Calculated properties

* amorphous In2O3, O atom (bonded to 3 In; 3.07 Å from the defect) (the lower in coupling of 2 such) at an O vacancy holding one H (charge +1; as H on metal; the missing O was bonded to 4 In; nearest metals In at 1.9 Å, In at 2.2 Å, In at 2.3 Å, In at 2.5 Å and In at 3.7 Å): LAK on r2SCAN geometries (remark: such values missed their lab check; a learned potential made the glass) quadrupole coupling C_Q of ¹⁷O 3.43 MHz
* MoCp(CO)(NO) adsorbed on Mo(111): rev-vdW-DF2 (remark: this method missed its lab check) formation energy (against Mo(s), CH4(g), H2O(g), NH3(g) and H2(g)) 5.27 eV
* reaction TiI4(g) + 4 SiHCl3(g) + 2 H2(g) → TiSi2(s) + 2 SiCl4(g) + 4 HCl(g) + 4 HI(g): rev-vdW-DF2 (remark: this method missed its lab check, putting depositions too far uphill) electronic reaction energy 5.77 eV, reaction free energy with each gas at 1 bar (200 °C) 3.88 eV, reaction free energy with each gas at 1 bar (300 °C) 3.53 eV, reaction free energy with each gas at 1 bar (400 °C) 3.17 eV
* SiO2(101) (α-cristobalite, single SiOH: 4.9 nm⁻²), Cl atom (bonded to Hf; accepting an H bond from O; Cl-Hf 2.37 Å; one of 2 alike) of intact adsorbed HfCl4, θ = 0.61 nm⁻²: HSE06 ΔSCF on r2SCAN+rVV10 geometries (remark: its lab check passed, but had no case like this) core-level Cl 2p3/2 binding energy (from the vacuum level of the adsorbate-free surface, calibrated to one measured line) 204.84 eV
* bond-breaking step that turns adsorbed HCHO into adsorbed CH2 plus oxygen adatom on Al/Co-terminated CoAl(110): r2SCAN+rVV10//rev-vdW-DF2 (remark: not checked against measurements; the slab's lower magnetic state isn't used) reaction energy (each species adsorbed separately) -0.65 eV
* 4H-carborundum (space group P6_3mc, #186), phosphorus-nitrogen pair (P(Si)–N(i)), 4H polytype, charge +1, spin 1/2, on the quasi-cubic site of Si, about C1 symmetry, nucleus: C with 1 P at 1.79 Å and 3 Si at 1.88 to 1.95 Å, 2.7 Å from the atom with the most spin: HSE06 isotropic ¹³C hyperfine coupling a 19.7 MHz, axial ¹³C hyperfine coupling b (A∥ = a + 2b) 3.32 MHz, net spin on the atom (in its Voronoi cell) 0.030 electrons, net s spin on the atom (in its PAW sphere) 0.003 electrons, net p spin on the atom (in its PAW sphere) 0.015 electrons
* bare Ir(111) slab, C atom (in C2H6B; bonded to 3 H and B, and to Ir of the surface) of reacted BMe3 (split into C2H6B (on Ir) and CH3 (on Ir)), θ = 0.98 nm⁻²: r2SCAN ΔSCF on r2SCAN+rVV10 geometries (remark: not checked against measurements; other products may be lower) core-level C 1s binding-energy shift (relative to C bonded to 3 H and B in gaseous BMe3, after adding the adsorbate-free surface's work function) -0.85 eV, initial-state part of the C 1s shift (relative to C bonded to 3 H and B in gaseous BMe3, after adding the adsorbate-free surface's work function) 2.22 eV, final-state (screening) part of the C 1s shift (relative to C bonded to 3 H and B in gaseous BMe3, after adding the adsorbate-free surface's work function) -3.07 eV
* Si(SiH3)3–Br + HF reaction in water (Si–Br cleavage, cluster model of Si following a halogen etch), 1 further explicit water, etchant at 1 mol/L, associative path: ωB97M-V/C-PCM//B3LYP-D4 (remark: this method missed its lab check; the change with temperature is unreliable; rough, as its top isn't a saddle) log10 of the Eyring rate per bond in s⁻¹ (80 °C, 1 mol/L of etchant) -1.4
* β-trisilicon tetranitride, iron on the silicon site, charge -1, spin 5/2, about Cs symmetry, nucleus: Si with 4 N at 1.68 to 1.75 Å, 3.01 Å from the atom with the most spin, mean of 3 alike: DD-PBE0 on HSE06 geometries (remark: the isotropic part lacks core polarization) isotropic ²⁹Si hyperfine coupling a -2.36 MHz, axial ²⁹Si hyperfine coupling b (A∥ = a + 2b) -0.53 MHz
* amorphous InGaZnO4 of low density (5.24 g/cm³), O atom (neighbours Zn at 1.94 Å (which has 4 O), Zn at 1.96 Å (4 O), In at 2.00 Å (4 O); 3.72 Å from the defect) at an O vacancy (charge 0; the missing O was bonded to 1 In, 1 Ga and 1 Zn; nearest metals Zn at 1.7 Å, In at 1.7 Å, Ga at 2.8 Å, In at 3.1 Å and Ga at 3.3 Å), 1 eV broadening, energy scale calibrated to ZnO's measured peak: r2SCAN with a full core hole (remark: such values missed their lab check; a learned potential made the glass) onset of the O K-edge absorption (where the cross-section reaches 0.25 Mb) 530.51 eV, centroid of the O K-edge absorption (over 528 to 548 eV) 538.41 eV, peak energy of the O K-edge absorption (1st of 2 peaks) 536.5 eV, peak energy of the O K-edge absorption (2nd of 2 peaks) 544.8 eV
* gas-phase reaction Fe(triaz)2 → Fe(triaz) + triaz, triaz: 1,3-diisopropyltriazenido: a collision-limit estimate on ωB97M-V//PBE0-D3(BJ) (remark: not checked against measurements; a ground state's spin is unsure) log10 of an upper bound on the high-pressure rate constant in s⁻¹ (200 °C) -25.3, log10 of an upper bound on the high-pressure rate constant in s⁻¹ (300 °C) -17.4, log10 of an upper bound on the high-pressure rate constant in s⁻¹ (400 °C) -11.8
* zinc-blende GaP (space group F-43m), As on P's site: r2SCAN with HSE06 band edges only stable charge 0.00 e